Simulation summary

Crystal  Symmetry  Case  Method  Remark  Result
Cr6 Dy1 Ge6  No. 38  -  r2SCAN, with faces that a learned potential relaxed and DFT didn't  -  E_f (5 nm NP, from slabs relaxed by MLIP, not DFT) 0.036 eV/atom
Ba2 O4 V1  No. 14  (0 1 0) surface plane  r2SCAN  -  surface energy γ 0.67 J m-2
Ba3Ti2O6  I4/mmm  (001) surface  r2SCAN  -  work function φ 1.98 eV
Hf2 Ni3 Si4  No. 64  -  r2SCAN  -  magnetization M 0.00 μB/atom
ScMo2O6  P42/mnm  no spin  r2SCAN  -  bulk elastic modulus 238 GPa
K1 Lu1 Mg1 Se3  No. 63  -  an estimate of Ce³⁺'s light (r2SCAN+U ΔSCF and a learned potential's force constants, scaled to measurement)  -  predicted energy of the 5d–4f luminescence of Ce³⁺ 2.54 eV
Cu7 Sb1  No. 11  -  r2SCAN  -  shear modulus μ 37 GPa; modulus of elasticity in tension 101 GPa
high-temperature hexagonal BaAl2O4  -  -  a fit to the RPA's screening (on r2SCAN's bands)  -  range-separation parameter μ 1.35 Å⁻¹
Bi1 La7 N16 O8 Ta8  No. 42  (1 2 1) surface plane  r2SCAN  -  surface energy γ 1.46 J m-2
V3Se4  C2/m  -  r2SCAN+rVV10  -  ΔEf -1.05 eV/atom
Ag2 Cd1 Ge1 Se1 Te3  No. 8  -  HSE06  -  calculated min. direct gap 0.61 eV; calculated SOC-corrected band gap 0.44 eV
Al1 Ga2 Ho6  No. 71  -  r2SCAN  4f levels left out  calculated E_gap 0.00 eV
B4 Nb2 Ta1  No. 71  Co_i  r2SCAN  -  effective volume of one added cobalt atom 19.0 Å³; change in total magnetic moment of the cell on adding one Co atom 0.00 μ_B
Al1 N1 O1 Zn1  No. 33  -  r2SCAN  -  magnetization M 0.00 μB/atom
Ga1 Tc1 Ti1  No. 107  -  r2SCAN  -  volume 14.8 Å^3/atom
NaZr3Te6  P-3m1  -  r2SCAN+rVV10  -  bulk elastic modulus 33 GPa
TiB12  Fm-3m  no spin  r2SCAN+rVV10  -  density 2.99 g/cm³; atomisation energy per atom 6.30 eV/atom; total density of states (TDOS) at EF 0.132 per eV per atom
Al1 Hg1 I4  No. 2  (2 1 0) surface plane  r2SCAN+rVV10  -  surface energy γ 0.16 J m-2
HfAu3  Pmmn  (011) surface  r2SCAN  -  surface energy γ 1.28 J m-2
As2 Ba1 Li1 Ni1 O8  No. 1  -  r2SCAN+U  -  volume 12.5 Å^3/atom
Al1 Nb6 Sb1  No. 200  -  r2SCAN  -  ΔEf -0.29 eV/atom
Ge1 O8 Ti3  No. 21  element: Ti  r2SCAN, initial state alone  -  site-averaged Ti 2p3/2 BE (initial-state approximation) 453.59 eV; maximum Ti 2p3/2 BE difference between sites (initial-state estimate) 0.03 eV
In4 Mg1 Pd1  No. 140  -  r2SCAN  -  ΔEf -0.31 eV/atom
Al3 O7 P1  No. 160  -  HSE06  -  calculated E_gap 7.42 eV
C15 HfNi2  Fd-3m  (210) surface, no spin  PBEsol  -  surface energy γ 2.47 J m-2
O12 Te1 W3  No. 1  -  G0W0@r2SCAN  -  calculated QP gap at the G0W0 level 3.58 eV
Br6 Se1 Sn4  No. 8  -  HSE06  -  calculated E_gap 2.34 eV
As3 Sb1 Si2 Zn2  No. 5  Au_Zn  r2SCAN, against HSE06's band edges  -  acceptor ionization energy 0.20 eV; min(ET − EV, EC − ET) for the deepest defect level 0.20 eV
Ga3 Pd1 Sr1  No. 63  -  PBEsol  -  bulk elastic modulus 76 GPa
Na5P3O10·6H2O  P-1  -  r2SCAN  -  volume 10.4 Å^3/atom
As8 Mg1 O32 Sr3 Zr4  No. 8  -  r2SCANh  -  magnetization M 0.00 μB/atom
TiMoTc  Cmcm  (011) surface  r2SCAN+rVV10  -  surface energy γ 3.48 J m-2